Simulation summary

compound	space group	measured	functional	remark	result
ZrNb3	Fm-3m	-	PBE	-	net magnetic moment 0.0 μB per atom
Fe5CoGa2	Amm2, no. 38	-	r2SCAN	-	net magnetic moment 1.8 μB per atom
Y2Mn3Ru	R-3m, no. 166	-	r2SCAN	-	volume 19 Å³ per atom
EuTiNbO6	P212121, no. 19	-	r2SCAN	the magnetic order is undecided	net magnetic moment 0.7 μB per atom
ZnZrTa2O8	P2	-	r2SCAN	-	volume 12 Å³ per atom
Li3OsAl2	P4/nmm, no. 129	-	r2SCAN	-	density 4.39 g/cm³; energy above competing phases 51 meV/atom; cohesive energy 3.60 eV/atom; states at Fermi level 0.30 per eV per atom
CsAgSe	I4/mmm, no. 139	-	HSE06	-	theoretical band gap 2.4 eV
cobalt(III) phosphate	Cc, no. 9	-	r²SCAN+U	-	density 2.75 g/cm³; energy above competing phases 60 meV/atom
Cs2NaCrCl6	Fm-3m, no. 225	-	r²SCAN+U+rVV10	-	volume 27 Å³ per atom
GaCrV2O6	R3, no. 146	-	r²SCAN+U	-	theoretical least direct gap 1.11 eV
rhombohedral K2Sn2O3	R-3m, no. 166	density 3.98 g/cm³ (rhombohedral)	r²SCAN+rVV10	-	density 4.16 g/cm³; energy above competing phases 8 meV/atom; cohesive energy 4.10 eV/atom
LiAgCoF6	C2/c, no. 15	-	r2SCAN	-	theoretical band gap 0.4 eV
AcTh2PS4	I4/mcm	-	r²SCAN+rVV10	-	density 7.32 g/cm³; energy above competing phases 117 meV/atom; cohesive energy 6.22 eV/atom
SrPdTe	P63/mmc, no. 194	-	PBE	-	density 6.57 g/cm³; energy above competing phases 16 meV/atom; cohesive energy 3.73 eV/atom; states at Fermi level 0.01 per eV per atom
CaCO3·6H2O	C2/c	density 1.831 g/cm³ (ikaite, X-ray density from cell)	r²SCAN+rVV10	-	density 1.93 g/cm³; energy above competing phases -4 meV/atom; cohesive energy 4.14 eV/atom
ScTaPt2Sn2	I-42d	-	r²SCAN+rVV10	-	density 11.50 g/cm³; energy above competing phases -112 meV/atom; cohesive energy 6.21 eV/atom